Simulation summary

clean (111) surface of bixbyite Y<sub>2</sub>O<sub>3</sub>, reaction Y* + 3 CH3OH(g) → Y vacancy holding 3 H + Y(OCH3)3(g) at a top Y atom (originally bonded to 5 O), 1.94 nm² surface cell; RPBE//r²SCAN+rVV10 (remark: r2SCAN+rVV10 missed its lab check on which materials etch); ΔE<sub>rxn</sub> per atom removed (overall reaction) 0.94 eV
the gas-phase ligand exchange Ir(cod)Cp + AlCl3 → Ir(cod)Cl + AlCpCl2, cod: 1,5-cyclooctadiene; collision-limit rate theory on PW6B95-D3(BJ)//ωB97X-D3(BJ) (remark: not checked against measurements; no saddle was found, and the real rate may be far lower; one step's saddle wasn't found in DFT); common logarithm of an upper bound on the second-order rate coefficient in cm³ molecule⁻¹ s⁻¹ at 100 °C in the infinite-pressure limit -27.6; common logarithm of an upper bound on the second-order rate coefficient in cm³ molecule⁻¹ s⁻¹ at 200 °C in the infinite-pressure limit -23.4; common logarithm of an upper bound on the second-order rate coefficient in cm³ molecule⁻¹ s⁻¹ at 300 °C in the infinite-pressure limit -20.6; common logarithm of an upper bound on the second-order rate coefficient in cm³ molecule⁻¹ s⁻¹ at 400 °C in the infinite-pressure limit -18.7
Co diffusion along the Σ7 (0001) twist grain boundary in hcp Ru; DFT (PBEsol) (remark: the same calculation in r2SCAN missed its lab check); E<sub>a</sub> along [3-1-20], with any defect formation energy included 3.76 eV; E<sub>a</sub> along [-15-40], with any defect formation energy included 3.76 eV; change in diffusion activation energy from bulk to boundary (direction of lowest activation energy) -1.43 eV; activation energy in the easiest direction minus the bulk value, plus the segregation energy -1.62 eV
Si<sub>2</sub>H<sub>6</sub>* → SiH<sub>3</sub>SiH<sub>2</sub>* + H* on NiSi(111) (Ni/Si-terminated) with 0.6 nm⁻² of preadsorbed 1,4-diisopropyl-1,4-diazabutadiene, 1.54 nm² cell, iPr-dad: 1,4-diisopropyl-1,4-diazabutadiene; RPBE//rev-vdW-DF2 (remark: the clean surface's value is doubtful; the clean surface's cell may differ in width); transition-state energy relative to that on the clean surface, both referenced to the gas phase 0.20 eV
product complex of the gas-phase reaction MoO2Br2 + Si(OH)3(Si(OH)3) → MoO2(Si(OH)3)Br + SiBr(OH)3, singlet; second reactant: a molecular model of an oxygen vacancy, which is an Si-Si bond; surface modeled: silica; ωB97X-D3(BJ); S − ΣS(free reactants) at 298 K, 1 bar -210.8 J/(mol K); d(Mo–O) of the shorter extra bond linking the two reactants 2.42 Å; Mo–O Mayer bond order (shorter extra bond linking the reactants) 0.26; length of the longer additional bond between the reactants (Mo-O) 2.44 Å; bond order (Mayer) of the longer extra molybdenum–oxygen bond joining the two reactants 0.25; sum of Hirshfeld charges on the atoms of the first reactant -0.21 e
non-crystalline In–Ga–Zn oxide with [In]:[Ga]:[Zn] = 3:1:2, O atom (of a hydroxyl; neighbours Zn at 2.14 Å (which has 4 O), In at 2.22 Å (6 O), Zn at 2.23 Å (5 O); H at 0.965 Å; 0.97 Å from the defect) at interstitial H (charge -1; as a hydroxyl; nearest metals Ga at 2.6 Å, In at 2.7 Å, In at 2.7 Å, Zn at 2.8 Å and Zn at 2.8 Å); LAK ΔSCF on r²SCAN geometries (remark: a learned potential made the glass; metals trap two of the electrons, and in HSE06 such forms are almost never as stable as charge +1; includes a lasting rearrangement of the glass; without the cell's charged background, about 0.2 eV higher per unit of positive charge); O 1s core-level binding energy shift relative to the O average in the defect-free film 1.31 eV
sapphire (Al<sub>2</sub>O<sub>3</sub>), pair made of a substitutional La impurity at the Al site and a substitutional Y impurity at the Al site (La<sub>Al</sub>–Y<sub>Al</sub>), most stable configuration of each charge state; HSE06 hybrid DFT (remark: the supercell may bias an open shell's anisotropy; not checked against measurements); lowest eigenvalue of the elastic dipole tensor in charge state +1, with the Fermi level at the VBM (positive for lattice expansion) 35.6 eV; intermediate principal double-force moment of the defect (elastic dipole, positive = expansive), charge +1, Fermi level at the top of the valence band 51.2 eV; largest elastic dipole eigenvalue at charge +1, Fermi energy at the valence-band maximum (positive if the lattice expands) 57.8 eV
non-crystalline In–Ga–Zn oxide with [In]:[Ga]:[Zn] = 2:3:1, In atom (bonded to 5 O; 3.89 Å from the defect) at an O vacancy (charge 0; the missing O was bonded to 2 Ga and 1 Zn; nearest metals Ga at 1.6 Å, Ga at 1.7 Å, Zn at 2.7 Å, Ga at 3.4 Å and Zn at 3.5 Å); r2SCAN meta-GGA (remark: such values missed their lab check, which had only other elements; a learned potential made the glass; the sign means little, as η is near 1); C_Q (e²qQ/h) of ¹¹⁵In 113 MHz; EFG tensor asymmetry 0.96
uncovered (111) face of platinum, band of the Pt-O stretch of O bonded to Pt and Ru (mixed with the symmetric Pt-O stretch of O bonded to three Pt; 2 modes per cell) at the reacting site after the step RuO4 → RuO3* + O*, cell area 1.1 nm²; r²SCAN+rVV10 (remark: such values missed their lab check in r2SCAN+rVV10; the product may have lower forms); lowest harmonic frequency in the band 449 cm^-1; max. harmonic freq. in the band 454 cm^-1
α-cristobalite SiO<sub>2</sub>(101) with 4.9 Q³ silanols/nm², S atom (in C8H21HfN2S; bonded to H and Hf; accepting an H bond from O) of the adsorbed product of the step O-Hf(NEt2)3* + H2S → O-Hf(NEt2)2(SH)* + HNEt2 (earlier: Hf(NEt2)4 binds at O-H and loses NEt2 as HNEt2), 0.61 nm⁻² coverage; r²SCAN+rVV10 (remark: the product may have lower forms); d_S-H 1.35 Å; d_S-Hf 2.51 Å; H···acceptor distance of the hydrogen bond accepted from O 2.14 Å; vertical position with respect to the top non-H surface atom prior to adsorption 1.9 Å
non-crystalline In–Ga–Zn oxide with [In]:[Ga]:[Zn] = 10:1:1, 15 O atoms (those within 4 Å of the defect) at an O vacancy holding one H (charge -1; as H on metal; the missing O was bonded to 4 In; nearest metals In at 2.0 Å, In at 2.0 Å, In at 2.5 Å, In at 2.5 Å and Zn at 3.4 Å); r2SCAN meta-GGA (remark: not checked against measurements; a learned potential made the glass; it may ionize in a larger cell; metals trap two of the electrons, and in HSE06 such forms are almost never as stable as charge +1; without the cell's charged background, about 0.2 eV higher per unit of positive charge); mean O 1s ΔBE (initial state, same atoms, defective minus defect-free) -0.06 eV
Sb<sub>2</sub>Te<sub>3</sub>, recoil event initiated on the tellurium sublattice, Bi2Te3-type, 3 Sb nearest neighbours, 140 atoms, 0 K, lattice fixed at r2SCAN+rVV10, PKA launched about 3° off [11-20], 42° away from a bonded neighbour, passing 0.2 Å from the Te atom lying 4.3 Å ahead; r²SCAN molecular dynamics; largest single-atom E<sub>kin</sub> excluding the struck atom, following a recoil of 6.91 eV 1.1 eV; largest single-atom E<sub>kin</sub> excluding the struck atom, following a recoil of 7.57 eV 1.2 eV; largest single-atom E<sub>kin</sub> excluding the struck atom, following a recoil of 8.29 eV 1.4 eV; largest single-atom E<sub>kin</sub> excluding the struck atom, following a recoil of 9.95 eV 2.3 eV; largest single-atom E<sub>kin</sub> excluding the struck atom, following a recoil of 11.9 eV 3.5 eV; largest single-atom E<sub>kin</sub> excluding the struck atom, following a recoil of 13.1 eV 4.2 eV